Formula  Space group  System  Theory  Result
HfVO4  Cmmm  at 8 GPa  PBEsol  lattice parameter along the a axis 6.446 Å; b lattice parameter 6.502 Å; cell parameter along the c axis 3.061 Å; mass per unit volume 7.596 g/cm3; mean nearest-neighbour distance 1.929 Å; shortest Hf–neighbor distance in the first coordination shell 2.034 Å
ZrTiN  No. 65  -1% strain applied along the [010] axis  PBE  lattice parameter along the a axis 7.047 Å; b lattice parameter 7.596 Å; cell parameter along the c axis 3.183 Å; mass per unit volume 5.969 g/cm3; mean nearest-neighbour distance 2.154 Å; shortest N–neighbor distance in the first coordination shell 2.120 Å
ZnSiN2 (zinc silicon nitride)  No. 156  -1.6% strain applied along the [1-100] axis  PBEsol  lattice parameter along the a axis 3.012 Å; cell parameter along the c axis 5.222 Å; mass per unit volume 4.864 g/cm3; mean nearest-neighbour distance 1.774 Å; shortest Zn–neighbor distance in the first coordination shell 1.933 Å; longest Zn bond length in the first coordination shell 2.080 Å
ZrTaCN  No. 123  -  r2SCAN  lattice parameter along the a axis 3.188 Å; cell parameter along the c axis 4.575 Å; mass per unit volume 10.65 g/cm3; mean nearest-neighbour distance 2.254 Å; shortest C–neighbor distance in the first coordination shell 2.254 Å; longest C bond length in the first coordination shell 2.288 Å
ordered Mg0.25Cd0.25Zn0.5O  No. 6  -  PBEsol  lattice parameter along the a axis 5.671 Å; b lattice parameter 3.318 Å; cell parameter along the c axis 5.727 Å; mass per unit volume 5.114 g/cm3; mean nearest-neighbour distance 1.982 Å
ordered AgIn0.5Ga0.5Te2  No. 42  +3.6% strain applied along the [010] axis  LDA  lattice parameter along the a axis 8.777 Å; b lattice parameter 9.121 Å; cell parameter along the c axis 12.30 Å; mass per unit volume 6.145 g/cm3; mean nearest-neighbour distance 2.676 Å; shortest In–neighbor distance in the first coordination shell 2.813 Å
LiScS2  P3m1  -  PBE+D3(BJ)  lattice parameter along the a axis 3.927 Å; cell parameter along the c axis 18.27 Å; mass per unit volume 2.369 g/cm3; mean nearest-neighbour distance 2.392 Å; shortest Sc–neighbor distance in the first coordination shell 2.307 Å; longest Sc bond length in the first coordination shell 2.779 Å
PbSbAsO6  No. 149  -  PBE  lattice parameter along the a axis 5.186 Å; cell parameter along the c axis 5.505 Å; mass per unit volume 6.472 g/cm3; mean nearest-neighbour distance 1.977 Å; shortest Pb–neighbor distance in the first coordination shell 2.588 Å; longest Pb bond length in the first coordination shell 2.588 Å